1. rearranged form of amorphous InGaZnO4 with OH, after adsorbing 5.2 HF per nm², removal of one surface atom as InF3(g), 1.16 nm² cell: RPBE//r2SCAN+rVV10 (remark: not checked against measurements; a rebuilt layer, which a real surface needn't reach; an upper bound; one patch of a glass that a learned potential made) ΔE$_{removal}$ at the most favorable site found, with any ligands drawn from the surface 2.34 eV
2. H at the coincidence interface of Cu(111) with N-terminated WC-type TaN(0001), one solute atom per 0.66 nm², matched at 4:3 surface cells, rotated by 30°, TaN strained by -0.6% and -0.6%: r2SCAN (remark: this method missed its lab check; an idealized interface, with no sites tried inside the TaN; the fracture surfaces are metastable) change in ideal work of separation per segregant atom, Rice-Wang thermodynamic model, segregant on the Cu fracture surface (negative if embrittling) -0.83 eV, solute-induced change in work of separation, with the solute on the Cu side after fracture -0.20 J m-2
3. isolated Pt⁰–Au⁰ atom pair, lowest-lying state found, classical elastic scattering, repulsive part of the interaction, vs. relative kinetic energy: scalar-relativistic CCSD(T) (remark: not checked against measurements) σ$_{m}$ at 100 eV 5.80 Å², σ$_{m}$ at 300 eV 3.88 Å²
4. amorphous In-Ga-Zn oxide (In:Ga:Zn = 1:1:4), Zn atom (bonded to 4 O at 1.93 to 2.01 Å) (the lower in coupling of 2 such), defect-free, quenched sample 1: r2SCAN (remark: such values missed their lab check; a learned potential made the glass) ⁶⁷Zn NQCC (C_Q) -19.0 MHz, EFG tensor asymmetry 0.62